Simulation summary

With r2SCAN+rVV10, we obtain for an unsupported (110) nanosheet comprising 6 cationic layers of t-HfO<sub>2</sub> (P42/nmc) (1 adsorbed H<sub>2</sub>O per face per 26 Å² surface unit cell, indices based on a 3.6 × 3.6 × 5.2 Å unit cell) (remark: this method missed its lab check; it may have no barrier to the lower form; the bare film was held to its symmetry; only metastable) an E<sub>ads</sub> per H<sub>2</sub>O on the clean slab (negative if exothermic) of -2.173 eV.
With scalar-relativistic PBE0, we obtain for the Y–Cd pair (neutral atoms, isolated) (lowest state found, E(AB) − E(A) − E(B)) (remark: not checked against measurements) a V(r = 0.7 Å) of 937.1 eV, a V(r = 0.8 Å) of 561.6 eV, a V(r = 0.9 Å) of 340.9 eV, a V(r = 1 Å) of 213.8 eV, a V(r = 1.1 Å) of 138.6 eV and a V(r = 1.2 Å) of 92.14 eV.